formula  space group  system  method  remark  result
Be<sub>2</sub>RuPt  P4/mmm  -  DFT (PBE)  -  electronic DOS in a window of about ±0.2 eV centered on the Fermi energy 0.595 states/eV per atom; Fermi-surface average of v<sub>F</sub> 4.943 10⁵ m/s
PtLi<sub>4</sub>  Im-3m  -  r2SCAN meta-GGA  -  electronic DOS in a window of about ±0.2 eV centered on the Fermi energy 0.206 states/eV per atom
Co3PdCu2  P3m1  -  revPBE  -  electronic DOS in a window of about ±0.2 eV centered on the Fermi energy 0.821 states/eV per atom; degree of spin polarisation around E<sub>F</sub> -59.98 %; largest atomic spin magnetic moment 1.800 μB
MoCrAlC  P6<sub>3</sub>mc  -  r2SCAN meta-GGA  -  electronic DOS in a window of about ±0.2 eV centered on the Fermi energy 0.599 states/eV per atom
TaNb<sub>3</sub>N<sub>4</sub>  P-6m2  -  rSCAN  -  electronic DOS in a window of about ±0.2 eV centered on the Fermi energy 0.173 states/eV per atom
Ti2HfCN2  Immm  at 16 GPa  vdW-DF-C09  -  electronic DOS in a window of about ±0.2 eV centered on the Fermi energy 0.311 states/eV per atom
Ba<sub>2</sub>MnVO<sub>6</sub>  P4/mmm  -  AM05+U  -  electronic DOS in a window of about ±0.2 eV centered on the Fermi energy 0.125 states/eV per atom; degree of spin polarisation around E<sub>F</sub> 98.46 %; largest atomic spin magnetic moment 3.618 μB
Pd<sub>2</sub>InAs  Pmn2<sub>1</sub>  -  r2SCAN meta-GGA  -  electronic DOS in a window of about ±0.2 eV centered on the Fermi energy 0.278 states/eV per atom
In2AsN  P-4m2  -1% biaxial strain in the (001) plane  r2SCAN+rVV10  doubtful  electronic DOS in a window of about ±0.2 eV centered on the Fermi energy 0.114 states/eV per atom
half-Heusler MgCuBi  -  -  r2SCAN+D3(BJ)  -  electronic DOS in a window of about ±0.2 eV centered on the Fermi energy 0.149 states/eV per atom; G<sub>H</sub> 36.36 GPa; Young's modulus (Voigt–Reuss–Hill average) 92.67 GPa; c<sub>11</sub> 107.0 GPa; c<sub>12</sub> 49.17 GPa; c<sub>44</sub> 42.36 GPa
TiYAl<sub>2</sub>O<sub>6</sub>  P4/mmm  -  DFT (PBEsol)  -  electronic DOS in a window of about ±0.2 eV centered on the Fermi energy 0.275 states/eV per atom; degree of spin polarisation around E<sub>F</sub> 99.88 %; largest atomic spin magnetic moment 1.014 μB
CaF2-type CoSi<sub>2</sub>  -  +0.8% biaxial strain in the (001) plane  DFT (PBE)  -  electronic DOS in a window of about ±0.2 eV centered on the Fermi energy 0.342 states/eV per atom; Fermi-surface average of v<sub>F</sub> 7.438 10⁵ m/s
TaWMo<sub>2</sub>P<sub>4</sub>  Pmm2  -  MS2  -  electronic DOS in a window of about ±0.2 eV centered on the Fermi energy 0.369 states/eV per atom
MgY<sub>2</sub>NiAg  Cmmm  +4.5% biaxial strain in the (100) plane, other dimensions held  optB88-vdW  doubtful  electronic DOS in a window of about ±0.2 eV centered on the Fermi energy 0.801 states/eV per atom
AuInAsBr  P3m1  -  PBE+D3(BJ)  -  electronic DOS in a window of about ±0.2 eV centered on the Fermi energy 0.504 states/eV per atom; Fermi-surface average of v<sub>F</sub> 3.454 10⁵ m/s
NbWN₂I₂  Cm  -  r2SCAN+rVV10  -  electronic DOS in a window of about ±0.2 eV centered on the Fermi energy 0.271 states/eV per atom
ZrSi<sub>3</sub>C<sub>2</sub>Ge<sub>2</sub>  P3m1  -  DFT (PBE)  -  electronic DOS in a window of about ±0.2 eV centered on the Fermi energy 0.336 states/eV per atom
BaSrRu<sub>2</sub>O<sub>6</sub>  Amm2  -  SCAN  -  electronic DOS in a window of about ±0.2 eV centered on the Fermi energy 0.567 states/eV per atom
hcp Y  P63/mmc  -  DFT (PBEsol)  doubtful  electronic DOS in a window of about ±0.2 eV centered on the Fermi energy 1.938 states/eV per atom
PtNiSi<sub>2</sub>  Pmc2<sub>1</sub>  +3.6% uniaxial strain along [010]  vdW-DF-cx  -  electronic DOS in a window of about ±0.2 eV centered on the Fermi energy 0.296 states/eV per atom
Nb<sub>3</sub>Sn  Pm-3m  at 1.5 GPa  rSCAN  -  electronic DOS in a window of about ±0.2 eV centered on the Fermi energy 0.944 states/eV per atom; Fermi-surface average of v<sub>F</sub> 3.060 10⁵ m/s
Cd<sub>2</sub>SSe  P4/nmm  at 1.5 GPa  optB88-vdW  doubtful  electronic DOS in a window of about ±0.2 eV centered on the Fermi energy 0.111 states/eV per atom
Ba<sub>2</sub>BiTaO<sub>6</sub>  P4/mmm  on the lattice of Sr2BiTaO6  DFT (PBE)  doubtful  electronic DOS in a window of about ±0.2 eV centered on the Fermi energy 0.102 states/eV per atom
AlBP<sub>2</sub>  C2/m  at 8 GPa  optB88-vdW  -  electronic DOS in a window of about ±0.2 eV centered on the Fermi energy 0.234 states/eV per atom